First-principles data

formula & space group & system & method & remark & result \\
\hline
orthorhombic SrScAgSeTe2 & Cmcm, #63 & neutral antisite Ag on the Se sublattice (AgSe), pure-element reservoirs, 36-atom supercell & MACE-MPA-0 (machine-learned potential) & - & formation energy E_f 2.8 eV \\
trigonal Si8Ge5Sn3 & P3m1, #156 & substitutional Mn on the Si site (MnSi) (site 5 of 8), sublattice concentration 1/24 & r²SCAN & - & unit cell dimension a 4.042 Å; cell parameter along the c axis 26.60 Å; average distance from the dopant site to its 4 nearest neighbors 2.469 Å; volumetric strain based on volume per atom 0.350 % \\
Ta2W5 & R-3m & (0001) surface, 19.3 Å film & HSE & doubtful: it includes the strain energy of another functional's geometry & E_surf 3.9 J/m^2 \\
trigonal RbKPb2As2 & P3m1, #156 & neutral As vacancy defect (VAs) (site 1 of 2), pure-element reservoirs, 24-atom supercell & MS1 & - & formation energy E_f 1.2 eV \\
orthorhombic Ba2Au3Si & Pmm2, #25 & neutral antisite Si on the Au sublattice (SiAu) (next to 3 Au), pure-element reservoirs, 24-atom supercell & r²SCAN & - & formation energy E_f 0.4 eV \\
monoclinic Mn2SnS6 & C2/m, #12 & 2D sheet, 2 monolayers & DFT-LDA & - & VBM depth below vacuum 6.3 eV \\
monoclinic GaAl3P2Sb2 & Cm, #8 & substitutional Te on the Sb site (TeSb) (site 2 of 2), sublattice concentration 1/12 & r²SCAN & - & calculated widest band gap in the vicinity of the Fermi level 0.845 eV; calculated energy gap between occupied and unoccupied states 0.000 eV \\
trigonal TiCo2NiSi5 & P3m1, #156 & neutral Si vacancy defect (VSi) (site 5 of 5), pure-element reservoirs, 36-atom supercell & MACE-MPA-0 (machine-learned potential) & - & formation energy E_f 2.8 eV \\